Calculated properties

Crystal	Space group	Case	Method	Remark	Result	measured
3R-NbSe2	R3m	-1.5% uniaxial strain along [11-20]	HSE06+D3(BJ)	-	near-Fermi-level density of states (DOS, window half-width ≈ 0.2 eV) 0.667 states/eV per atom; Fermi-surface average of v_F 3.374 10⁵ m/s; E(ε) − E(0) 2.345 meV atom⁻¹; uniaxial stress σ (positive in tension) -2.585 GPa	-
TiMoS3Se	P3m1	+2.25% uniaxial strain along [11-20]	vdW-DF-cx	-	near-Fermi-level density of states (DOS, window half-width ≈ 0.2 eV) 0.359 states/eV per atom; E(ε) − E(0) 4.489 meV atom⁻¹; uniaxial stress σ (positive in tension) 3.315 GPa	-
NbAl2	P6/mmm	-	vdW-DF3-opt2	-	near-Fermi-level density of states (DOS, window half-width ≈ 0.2 eV) 0.605 states/eV per atom; Fermi-surface average of v_F 4.133 10⁵ m/s	-
osmium arsenide Os3As2	P-3m1	+1.5% [0001]/[11-20] shear strain	HISS	-	near-Fermi-level density of states (DOS, window half-width ≈ 0.2 eV) 0.386 states/eV per atom; E(ε) − E(0) 1.069 meV atom⁻¹; shear stress σ_s 1.891 GPa	-
Ti2Pt3Ga intermetallic	P4/mmm	-	r²SCAN+SOC	doubtful	near-Fermi-level density of states (DOS, window half-width ≈ 0.2 eV) 0.913 states/eV per atom	-
Sn2S3Te	P3m1	-	r²SCAN+rVV10	-	near-Fermi-level density of states (DOS, window half-width ≈ 0.2 eV) 0.199 states/eV per atom	-
calcium cadmium arsenide CaCd5As4	P-3m1	-	r2SCAN	-	near-Fermi-level density of states (DOS, window half-width ≈ 0.2 eV) 0.086 states/eV per atom	-
MnRh	Pm-3m	+1.6% biaxial strain in the (110) plane	SCAN+rVV10	-	near-Fermi-level density of states (DOS, window half-width ≈ 0.2 eV) 0.831 states/eV per atom; Fermi-surface average of v_F 3.992 10⁵ m/s; spin polarization around the Fermi energy 68.93 %; largest single-site spin moment (m_max) 3.728 μB; E(ε) − E(0) 9.505 meV atom⁻¹; average in-plane stress (σ_xx + σ_yy)/2 (tensile > 0) 5.933 GPa	unstrained MnRh (tetragonal CuAu (L1_0) type, P4/mmm): ordered moment = 2.3 μB (for Mn, 77 K, neutron diffraction)
TiRuCu4 intermetallic	F-43m	keeping the TiAgCu4 lattice	HSE06	-	near-Fermi-level density of states (DOS, window half-width ≈ 0.2 eV) 0.698 states/eV per atom	-
PrPdSn intermetallic	P-62m	-	PBEsol+U+SOC	-	near-Fermi-level density of states (DOS, window half-width ≈ 0.2 eV) 0.296 states/eV per atom; largest single-site spin moment (m_max) 1.906 μB; largest magnitude of the atomic orbital moment μ_L 0.846 μB	-
niobium mononitride	Pm-3m	keeping the NbO lattice	r²SCAN+rVV10	-	near-Fermi-level density of states (DOS, window half-width ≈ 0.2 eV) 0.783 states/eV per atom	-
hafnium germanide HfGe	Fm-3m	-	r2SCAN	-	near-Fermi-level density of states (DOS, window half-width ≈ 0.2 eV) 0.219 states/eV per atom; Fermi-surface average of v_F 5.699 10⁵ m/s; directionally averaged bare plasma frequency 3.309 eV; ⟨ρλ⟩ (orientational average) 28.51 10⁻¹⁶ Ω m²	-
IrPdGeSi	Pmn21	-	HSE06	-	near-Fermi-level density of states (DOS, window half-width ≈ 0.2 eV) 0.119 states/eV per atom	-
Si4C3Ge	Pmm2	(001) plane strained biaxially by +2%	rev-vdW-DF2	-	near-Fermi-level density of states (DOS, window half-width ≈ 0.2 eV) 0.104 states/eV per atom; average in-plane stress (σ_xx + σ_yy)/2 (tensile > 0) 5.569 GPa	-
CoPdNi4 intermetallic	P3m1	uniaxial [11-20] strain of -1.2%	SCAN+rVV10	-	near-Fermi-level density of states (DOS, window half-width ≈ 0.2 eV) 0.867 states/eV per atom; spin polarization around the Fermi energy -64.42 %; largest single-site spin moment (m_max) 1.979 μB	-
YPd2B2C	I4/mmm	-	HSE12	-	near-Fermi-level density of states (DOS, window half-width ≈ 0.2 eV) 0.353 states/eV per atom	-
Ta3Ru4Cu intermetallic	Pmmm	-	rev-vdW-DF2	-	near-Fermi-level density of states (DOS, window half-width ≈ 0.2 eV) 0.340 states/eV per atom	-
Pt5In intermetallic	P-62m	(0001) plane strained biaxially by +0.8%	vdW-DF-cx	-	near-Fermi-level density of states (DOS, window half-width ≈ 0.2 eV) 1.087 states/eV per atom; E(ε) − E(0) 1.679 meV atom⁻¹; average in-plane stress (σ_xx + σ_yy)/2 (tensile > 0) 2.151 GPa	-
titanium gallium nitride Ti2GaN	R-3m	-	HSE06	-	near-Fermi-level density of states (DOS, window half-width ≈ 0.2 eV) 0.294 states/eV per atom; Fermi-surface average of v_F 4.350 10⁵ m/s	-
cobalt chromium fluoride CoCrF6	R-3	-	MVS	not the ground state	near-Fermi-level density of states (DOS, window half-width ≈ 0.2 eV) 1.333 states/eV per atom; spin polarization around the Fermi energy 1.90 %; largest single-site spin moment (m_max) 3.196 μB	-
tantalum rhenium molybdenum phosphide TaReMoP3	Cm	-	LDA	-	near-Fermi-level density of states (DOS, window half-width ≈ 0.2 eV) 0.425 states/eV per atom	-
In4N2PAs	Pm	+6.75% shear strain between [010] and [001]	HSE06	-	near-Fermi-level density of states (DOS, window half-width ≈ 0.2 eV) 0.085 states/eV per atom; E(ε) − E(0) 9.638 meV atom⁻¹; shear stress σ_s 2.321 GPa	-
Au3Ag intermetallic	Pmm2	-	r²SCAN+rVV10+SOC	-	near-Fermi-level density of states (DOS, window half-width ≈ 0.2 eV) 0.302 states/eV per atom; Fermi-surface average of v_F 11.23 10⁵ m/s	-
In2AlP2As	P-3m1	keeping the In2AlP2Sb lattice	r²SCAN+rVV10	-	near-Fermi-level density of states (DOS, window half-width ≈ 0.2 eV) 0.434 states/eV per atom	-